V<sub>2</sub>GeO<sub>4</sub>F<sub>2</sub> [Pnma, orthorhombic], +2% (100) biaxial strain, out-of-plane dimension fixed
functional: PBEsol
net magnetic moment μ: 0.44 μB per atom

LiMgVO<sub>4</sub> [Cmcm, orthorhombic]
functional: r2SCAN
largest local spin magnetic moment μ<sub>spin</sub>: 0.000 μ_B